r2SCAN-D4//PBE0-D3(BJ) predicts that the gas-phase reaction Al(CH3CH(CH3)O)(N(CH3)2)2 → Al(N(CH3)2)2 + CH3CH(CH3)O (remark: not checked against measurements) has a ΔrH(298 K) of 454.2 kJ/mol.
ωB97M-V//ωB97X-D3(BJ) gives the gas-phase ligand exchange ScCp3 + AlH3 → ScHCp2 + AlH2Cp (remark: not checked against measurements) a ΔrH(298 K) of 26.5 kJ/mol, a Gibbs free energy of reaction at 100 °C and 1 bar of 4.3 kJ/mol, a Gibbs free energy of reaction at 200 °C and 1 bar of -1.2 kJ/mol, a Gibbs free energy of reaction at 300 °C and 1 bar of -6.7 kJ/mol and a Gibbs free energy of reaction at 400 °C and 1 bar of -12.2 kJ/mol.
ωB97M(2)//PBE0-D3(BJ) predicts that the gas-phase reaction cyclo[C(O)CH2CHCHCHCHCHCH] → cyclo[C(O)CH2CHCHCHCHCCH] + H (remark: not checked against measurements; a species has a lower, rearranged form) has a ΔrH(298 K) of 414.1 kJ/mol.
r2SCAN-D4//ωB97X-D3(BJ) gives the gas-phase insertion Si(CH3)3(N(CH3)2) + SiH2 → CH3N(CH3)Si(CH3)2SiH2CH3 a ΔrH(298 K) of -235.4 kJ/mol.
ωB97M-V//PBE0-D3(BJ) predicts that the gas-phase reaction RuOF4 → RuOF3 + F (remark: not checked against measurements) has a ΔrH(298 K) of 273.5 kJ/mol.
PBE0-D3(BJ)//ωB97X-D3(BJ) predicts that the gas-phase reaction Si(CH3)3(OCH3) + Si(OH)(NH2)3 → Si(CH3)3(OSi(NH2)3) + CH3OH (second reactant: a molecular model of a silanol on nitride; surface modeled: silicon nitride) (remark: not checked against measurements) has a ΔrH(298 K) of -20.4 kJ/mol.
optB88-vdW//PBE0-D3(BJ) gives the gas-phase reaction dmbd → CH3C(CH2)CCH2 + CH3 (dmbd: 2,3-dimethylbutadiene) a ΔrH(298 K) of 359.1 kJ/mol.
r2SCAN-D4//PBE0-D3(BJ) predicts that the gas-phase reaction Rh(Me-amd)(cod) + H2 → RhH(cod) + HMe-amd (Me-amd: N,N'-dimethylacetamidinato, cod: 1,5-cyclooctadiene) (remark: not checked against measurements) has a ΔH_rxn at 298 K of 142.7 kJ/mol.